DFT results

We ran r2SCAN with HSE06 band edges on a Ta atom occupying an Al lattice site (Ta_Al) in Al₇InN₈ in Cm, No. 8 (ordered alloy, Wyckoff position 4b, coordinated by 4 N at an average distance of 1.90 Å) and found that its ZPL energy for hole capture by the +1 charge state is 3.22 eV, its lattice reorganization energy λ (h⁺ capture, initial q = +1) is 0.93 eV, its mean phonon energy of the q → q + 1 hole-capture transition with q = +1 is 74 meV, its lower-bound Huang-Rhys factor for capture of a hole by the defect with charge +1 is 12.5, its classical barrier for nonradiative hole capture in charge state +1 is 1.41 eV and its luminescence band width at 300 K for capture of a hole by the defect with charge +1 is 0.65 eV.

We ran DFT-r2SCAN on H_i defect in amorphous In-Ga oxide, cation ratio In:Ga = 1:1 (180-atom cell, configuration 3, Fermi energy at the conduction band edge, ½H₂ reference) (remark: a learned potential made the glass; not checked against measurements; includes a lasting rearrangement of the glass) and found that its E_form at the most stable site (OH beside 2 trapped e⁻, q = -1) is 0.34 eV.

We ran rev-vdW-DF2//r2SCAN+rVV10 on the etch step (*O)2Si(CH3)2 + HCl(g) → (*O)SiCl(CH3)2 + *OH (HCl breaking the Si-O back bond) on amorphous SiO₂ with a surface Si-CH₃ density of 4.1 nm⁻² (Si site with initial bond lengths Si-O 1.64, 1.65 Å and Si-C 1.84, 1.85 Å, breaking the 1.65 Å bond, 1.45 nm² cell) (remark: not checked against measurements; may include the release of crowding strain; one patch of a glass that a learned potential made; one site of one small amorphous model) and found that its product energy relative to the separated reactants is 0.35 eV.

When AuLaSb in P6₃/mmc, No. 194 (relaxed using the r2SCAN functional) is calculated with r2SCAN + Boltzmann transport with a constant mean free path (remark: this method missed its lab check; without dispersion, so weakly bound layers or chains may lie too far apart; its Fermi surface is small, so slight doping could change this greatly; the bands' parts of the mean Hall coefficient nearly cancel, so unequal scattering could change even its sign), the Hall carrier density at 295 K from the absolute value of the average Hall coefficient is 0.0261 ×10²² cm⁻³ and the Hall mobility μH at 295 K per nanometer of mean free path is 6.74 cm²/(V s).

We ran PBE0-D3(BJ) on gaseous ZrCp(NMe2)3 and found that its permanent dipole moment is 0.27 D, its energy of the highest-lying occupied molecular orbital is -5.50 eV, its computed HOMO-LUMO energy gap is 5.17 eV, its zero-point correction is 861.6 kJ/mol, its S⦵(298 K) is 606 J/(mol K) and its ω of the strongest IR band (harmonic) is 984 cm-1.

We ran transition-state theory on ωB97M-V//PBE0-D3(BJ) with Lindemann falloff on the gas-phase reaction IrO2 → Ir + O2 (remark: this method missed its lab check on main-group rates; spin-contaminated) and found that its log10 of the pressure-dependent rate constant in s⁻¹ at 300 °C and 100 Pa of N₂ is -30.4.

We ran rev-vdW-DF2//r2SCAN+rVV10 on the reaction HfCp(NMe2)3 → C11H22HfN3* + H* (by C-H scission; HfCp(NMe2)3 = (cyclopentadienyl)tris(dimethylamido)hafnium) at a full inhibitor layer of 1-hexyne (bound by BuCCH → C6H9* + ½ H2; 6.3 per nm²), less one molecule per cell, on pristine Ru(0001) (1.57 nm² periodic slab model) (remark: not checked against measurements; from a constrained structure, not a true saddle) and found that its transition-state energy relative to the separated reactants is 4.97 eV, its activation energy Ea referenced to the adsorbed state is 5.49 eV and its ΔE‡ shift of the TS level by the inhibitor (inhibited − uninhibited, best site on each) is 7.31 eV.

We ran HSE06+rVV10 on r2SCAN+rVV10 geometries on one Pb atom on free-standing graphene with a trivacancy (remark: the same calculation in r2SCAN+rVV10 missed its lab check) and found that its E_sheet + E_free atom − E_sheet+atom at the most stable site is 4.10 eV, its energy at the penetration transition state, referenced to the free atom is -2.63 eV, its lowest-energy-site energy with respect to an adatom on the pristine monolayer is -3.64 eV and its transition-state energy of through-layer migration, adatom on the pristine layer as reference is -2.17 eV.